Simulation summary

Compound	Method	Nearest-neighbor Mo distance at the lowest-energy site [angstrom]	Elevation above the unadsorbed surface's outermost atom at the energetically lowest site [angstrom]	Bader charge at the lowest-energy site [e]	Absolute Hirshfeld spin moment of the adatom at its most stable site [Bohr magnetons]
single Ti atom adsorbed on the Mo(110) surface at a biaxial tensile strain of 3%	r2SCAN+rVV10	2.52	1.92	0.72	1.16